Within r2SCAN+rVV10, Ba4SrTl2Bi in I4/mcm, no. 140 is found to have a total magnetic moment per atom of 0.1 μB/atom. strontium azide in I4/mcm, no. 140 was studied in r2SCAN, where its total magnetic moment per atom equals 0.0 μB/atom. LiPt2Cu in P63/mmc, no. 194 was studied in r2SCAN, where its total magnetic moment per atom equals 0.0 μB/atom. YOs2Si2 in I4/mmm, no. 139 was studied in PBE, where its total magnetic moment per atom equals 0.0 μB/atom. Li2MnTeSe in I212121, no. 24 was studied in r2SCAN, where its total magnetic moment per atom equals 0.0 μB/atom. Within r2SCAN, ordered NaFeSe0.5S1.5 in P21, no. 4 is found to have a total magnetic moment per atom of 0.0 μB/atom. Within r2SCAN, (H3O)Cs2HSeO4(SeO4)·H2O in P1, no. 1 is found to have a total magnetic moment per atom of 0.0 μB/atom. Within r2SCAN, Sr2PdO3 in Immm, no. 71 is found to have a total magnetic moment per atom of 0.0 μB/atom.